Calculated properties

Calculations on hexagonal Br6NbO4Pr3 (P63/m, No. 176) with r2SCAN+rVV10 (remark: 4f moments left out) yield a net moment of 0.0 μB/atom.
With r2SCAN+rVV10, we obtain for trigonal Mn2RhTe6 (P-31m, No. 162) a largest atomic moment of 3.60 μB, a magnetisation of 0.00 T, a size of the spin polarisation at Fermi level of 0.00 % and a lead of parallel spins over the best other order of -9 meV per magnetic atom.